OH⁻ attack on a Ge(SiH₃)(OH)₂-SiH₃ cluster representing SiGe with Ge–Si bond rupture in aqueous medium, 1 further explicit water, etchant at 1 mol/L, associative path; ωB97M-V/SMD//B3LYP-D4 (remark: this method missed its lab check; with so few waters the separated reactants lie too high, so the etchant seems too reactive); ΔG of the reactant complex vs. separated reactants (25 °C): -9.0 kJ/mol; free energy of TS1 (Ge–O formation with H transfer) relative to the isolated reactants at 25 °C: 10.4 kJ/mol; ΔG for forming the first intermediate, an adduct, from the separate reactants at 25 °C: 1.4 kJ/mol; ΔG of TS2 vs. separated reactants (Ge–Si cleavage, 25 °C): 48.1 kJ/mol; ΔG of the second intermediate vs. separated reactants (bond broken, new group bound to the center, 25 °C): 38.6 kJ/mol; Gibbs free energy change at 25 °C from the isolated reactants to the third transition state (transfer of hydrogen): 50.1 kJ/mol
amorphous In-Ga-Zn oxide (In:Ga:Zn = 2:3:1), O atom (bonded to 1 Ga and 2 Zn; 3.37 Å from the defect) at an O vacancy holding two H (charge 0; as two H on metals; the missing O was bonded to 2 In and 1 Ga; nearest metals Ga at 1.8 Å, In at 2.1 Å, In at 2.5 Å, Ga at 3.0 Å and Zn at 3.0 Å); r²SCAN (remark: not checked against measurements; a learned potential made the glass; with the core hole its sign may differ); initial-state chemical shift of the O 1s binding energy from its mean in the defect-free film: -0.71 eV; O 1s binding energy shift in the initial-state approximation, relative to the same atom without the defect: -0.07 eV
4H-SiC(112̄0) surface covered with nitrided SiO₂, Si atom (bonded to 1 H at 1.78 Å and 4 C at 1.89 to 1.95 Å; bonded to the added H; 6.8 Å into the 4H-SiC from the interface) at interstitial H (charge -1; 6.8 Å into the 4H-SiC from the interface) in a stack; HSE06 (remark: one small model of the interface); IAO partial charge on Si in the ground state: 1.05 e
AlN:Be,Zr (16.7 and 16.7 cat%, respectively), layered hexagonal structure with the layers fixed flat, stress-free, one quasi-random Al32Be8Zr8N48 cell; PBEsol (remark: not checked against measurements); cell parameter a: 3.320 Å; cell parameter c: 4.325 Å
amorphous indium-zinc oxide (5:1 In:Zn), O atom (neighbours Zn at 1.93 Å (which has 4 O), In at 2.05 Å (5 O), In at 2.13 Å (6 O)), defect-free, quenched sample 5, 1 eV broadening, energy scale calibrated to ZnO's measured peak; r²SCAN with half a core hole (remark: such values missed their lab check; a learned potential made the glass); O K-edge onset energy (σ = 0.25 Mb): 531.20 eV; centroid energy of the O K-edge absorption spectrum between 528 and 548 eV: 538.21 eV; O K-edge XAS peak position (1st of 3 peaks): 534.4 eV; energy of the 2nd of 3 maxima in the oxygen K-edge X-ray absorption spectrum: 537.4 eV; O K-edge XANES peak position (peak 3 of 3): 540.2 eV
aqueous-phase scission of the Si-O linkage by HF₂⁻ in the Si(CH₃)(OH)₂-OSiH₃ cluster representing an organosilicate low-κ dielectric, 1 further explicit water, etchant at 1 mol/L, associative path; r²SCAN-D4/SMD//B3LYP-D4 (remark: this method missed its lab check; with so few waters the barrier may be far off); Gibbs energy of activation at 25 °C taken as the largest increase from the reactants or any preceding minimum: 49.8 kJ/mol; log10 of the reaction rate per bond in 1/s from the Eyring equation at 25 °C with 1 M etchant: 4.1
gaseous MoO(OMe)2, name: dimethoxooxomolybdenum; G0W0@ωB97X-D3(BJ)//ωB97X-D3(BJ) (remark: not checked against measurements; a ground state's spin is unsure); binding energy of occupied level 7 counted down from the HOMO, degenerate levels counted once: 16.0 eV; binding energy of occupied level 8 counted down from the HOMO, degenerate levels counted once: 16.4 eV; binding energy of occupied level 9 counted down from the HOMO, degenerate levels counted once: 16.7 eV; binding energy of occupied level 10 counted down from the HOMO, degenerate levels counted once: 22.6 eV; binding energy of occupied level 11 counted down from the HOMO, degenerate levels counted once: 27.3 eV; binding energy of occupied level 12 counted down from the HOMO, degenerate levels counted once: 31.0 eV
ruthenium metal in P6₃/mmc, F-N complex (off-center substitutional F at the Ru site, interstitial N), 96-site supercell, 2.42 Å apart, sharing no host neighbours, F beside 3 Ru, N beside 5 Ru; PBEsol on rescaled r²SCAN geometries (remark: not checked against measurements; may include binding to the vacancy beside F; the interaction reaches far, so further shells and periodic images may matter); Eb (positive if bound): 1.302 eV
a-InGaZnO (In:Ga:Zn = 3:1:1), nearest metal to an H on metal at an O vacancy holding one H (charge +1); r²SCAN (remark: such values missed their lab check, which had only other elements; a learned potential made the glass; some sites include a lasting rearrangement of the glass); absolute value of C_Q(¹¹⁵In), averaged over 10 In-occupied sites: 199 MHz; ¹¹⁵In quadrupole coupling e²qQ/h (C_Q), smallest magnitude among 10 sites occupied by In: 75 MHz; ¹¹⁵In C_Q magnitude (max. of 10 In sites): 360 MHz; SD (1σ) of abs(C_Q) for ¹¹⁵In over 10 In sites: 95 MHz; ¹¹⁵In NQCC magnitude abs(C_Q), averaged over the 6 sites where it is bonded to 4 O and 1 H: 209 MHz; ¹¹⁵In NQCC magnitude abs(C_Q), averaged over the 4 sites where it is bonded to 5 O and 1 H: 185 MHz
4H-silicon carbide, Al_Si-Sc_Si, in its lowest form at each charge; DD-r²SCAN (remark: not checked against measurements); Ω_rel for q = -1 with EF at the valence-band maximum: 12.8 Å3; relaxation volume in charge state -1 with the Fermi level at the conduction band minimum: 12.4 Å3; sensitivity of the defect formation energy to biaxial tensile strain in the (001) plane, charge state -1, electron chemical potential at the VBM: -381 meV/%; strain derivative of the defect formation energy for uniaxial stress along [100] (tensile strain positive), charge state -1, EF at the VBM, minimum over defect orientations: -157 meV/%; max. dE_f/dε over orientations (uniaxial stress ∥ [100], tensile ε > 0, q = -1, EF = E_VBM): -149 meV/%
the reaction RhCp(CO)2* + H* → Rh(CO)2* + CpH* on Rh(111); harmonic transition-state theory on r²SCAN+rVV10//rev-vdW-DF2 (remark: the same calculation in rev-vdW-DF2 missed its lab check on barriers; a ligand is bound by another atom than usual; the path may rise further; only an estimate, as no saddle converged; the slab's lower magnetic state isn't used); log10 of the reverse rate constant in s⁻¹ at 300 °C, per site at unit coverages: 7.8
hydroxylated hexagonal La₂O₃(0001) with a surface OH concentration of 10.0 × 10¹⁴ cm⁻², surface O atom (bonded to H and 2 La, and to Zr of the adsorbate; level with the adsorbate-free surface's top heavy atom) beside the adsorbed product of the step O-H* + O-Zr(NMe2)3* → (O)2Zr(NMe2)2* + HNMe2 (earlier: Zr(NMe2)4 binds at O-H and loses NMe2 as HNMe2), coverage 0.83 per nm²; PBEsol ΔSCF on r²SCAN+rVV10 geometries (remark: its lab check passed, but had no case like this; one of several forms of this termination; the surface is metastable, as it has a lower form; the substrate's O line converged slowly; the product may have lower forms; a little less sure, as it converged slowly); O 1s binding energy shift relative to the substrate peak: 2.43 eV
gaseous TiF4(py), name: tetrafluoro(pyridine)titanium; binary-encounter-Bethe (BEB) theory on G0W0 levels//ωB97X-D3(BJ) (remark: not checked against measurements); Maxwellian electron-impact ionization rate coefficient at Te = 2 eV: 2e-16 m³/s; Maxwellian electron-impact ionization rate coefficient at Te = 3 eV: 2.1e-15 m³/s; Maxwellian electron-impact ionization rate coefficient at Te = 5 eV: 1.7e-14 m³/s; Maxwellian electron-impact ionization rate coefficient at Te = 10 eV: 1.1e-13 m³/s
gaseous ZnEt(NEt2), name: (diethylamido)(ethyl)zinc; G0W0@ωB97X-D3(BJ)//ωB97X-D3(BJ) (remark: not checked against measurements); binding energy of occupied level 2 counted down from the HOMO, degenerate levels counted once: 9.5 eV; binding energy of occupied level 3 counted down from the HOMO, degenerate levels counted once: 11.3 eV; binding energy of occupied level 4 counted down from the HOMO, degenerate levels counted once: 12.0 eV; binding energy of occupied level 5 counted down from the HOMO, degenerate levels counted once: 12.2 eV; binding energy of occupied level 6 counted down from the HOMO, degenerate levels counted once: 12.6 eV; binding energy of occupied level 7 counted down from the HOMO, degenerate levels counted once: 13.0 eV
transition state for the gas-phase protolysis reaction Nb(CH₃O)Cl₄ + CH₃OH → Nb(CH₃O)₂Cl₃ + HCl, singlet path; ωB97X-D3(BJ); unsigned imaginary frequency νi: 480 cm-1; net charge of the first reactant fragment from Hirshfeld population analysis: 0.00 e
bare GaN(10-10), ordered monolayer of the phosphonic acid C18H39O3P (R-PO(OH)2 → RPO3H* + H*, R = octadecyl, H* on a surface anion), 3.04 molecules per nm², 1 per cell; optB88-vdW on rev-vdW-DF2 geometries (remark: this kind of calculation missed its lab check; such changes were mostly too negative; protons moved, so the layer isn't quite the equation's product); coating-induced work function change Δφ from the vacuum level shift under flat-band conditions: 0.49 eV
trinickel aluminide in Pm3̄m, randomly distributed substitutional Ni on Al sites, 5.8 per 100 lattice sites, or 23% of the Al sites, begun with parallel moments, atoms at rest, averaged over directions, two spin channels in parallel; LDA + Kubo-Greenwood on PBEsol geometries (remark: spin mixing could raise it; spin-orbit coupling, which is left out, would probably raise it; functionals differ widely on it; any ferromagnetism of this host is weak, and may not be real); residual resistivity ρ0: 42.2 μΩ·cm; residual resistivity per unit defect concentration: 7.3 μΩ cm per % of sites
wurtzite aluminum nitride in P6₃mc, C_N-S_N, charge +1, spin 1/2, about Cs symmetry, nucleus: Al with 3 N at 1.87 to 1.89 Å and 1 C at 2.03 Å, 2.03 Å from the atom with the most spin; PBEsol on HSE06 geometries; aluminum-27 nuclear quadrupole coupling eQV_zz/h: 7.97 MHz; N↑ − N↓ in the atom's Voronoi cell: 0.063 electrons
the reaction Al(acac)(CH3)* → Al(acac)* + CH3* on Al/Cu-terminated η2-CuAl(001) (axes b < c < a), acac: acetylacetonate; rev-vdW-DF2 (remark: the barrier may be too low, as DFT didn't follow the whole path; a much lower path may exist); Al-C separation at the saddle point for the dissociating bond: 2.72 Å; rigid-slab imaginary frequency at the first-order saddle point, given as a positive number: 75 cm-1; q_ads(TS), net Bader charge: -0.77 e; ΔZPE‡ (forward): -0.03 eV
clean Ti(0001), Cl atom (bonded to 3 Ti of the surface) of reacted SiMe3Cl (split into C3H7Si (on Ti), 2 × H (on Ti) and Cl (on Ti)), coverage 0.84 per nm²; r²SCAN ΔSCF on r²SCAN+rVV10 geometries (remark: its lab check passed, but had no case like this; other products may be lower); Cl 2p3/2 BE (vs. EF, one-point calibration to experiment): 199.60 eV
zirconium orthosilicate in I4₁/amd, N_O-N_O, charge +1, spin 1/2, about C1 symmetry, nucleus: O with 1 Si at 1.62 Å and 2 Zr at 2.09 to 2.42 Å, 2.64 Å from the atom with the most spin; HSE06 (remark: a lower, rearranged state exists); smallest-magnitude principal value of the ¹⁷O hyperfine tensor: 5.40 MHz; intermediate-magnitude principal value of the ¹⁷O hyperfine tensor: 5.57 MHz; ¹⁷O HFC principal value Aii (greatest in magnitude): -9.02 MHz; A_iso^core(¹⁷O): 3.62 MHz
V_O + H near the interface of a-HfO₂ on a-Al₂O₃, 0.9 Å into the amorphous HfO2 from interface 1; TASK (remark: one site in one model; includes a wider rearrangement of the stack; its depth differs with its charge; the same calculation in HSE06 missed its lab check); (+1/-1) charge transition level above the a-HfO₂ VBM: 4.10 eV
germanium (111) surface, fully chlorine-terminated with one Cl per top Ge atom, after adsorbing 1.6 Cl per nm², 1.25 nm² cell; r²SCAN+rVV10 (remark: a rebuilt layer, which a real surface needn't reach; from a provisional projection); bond-averaged Cl-Ge ICOHP for added Cl atoms with Ge coordination number 1: -6.05 eV; ICOBI bond index of the Cl–Ge bonds, averaged over added Cl with Ge coordination number 1: 0.81
Zr4Al3 in P6/mmm, randomly placed Zr atoms on Al sites, 6.2 per 100 lattice sites, or 14% of the Al sites, atoms at rest, averaged over directions; PBEsol + Kubo-Greenwood; residual resistivity ρ0: 112 μΩ·cm; residual resistivity per unit defect concentration: 18 μΩ cm per % of sites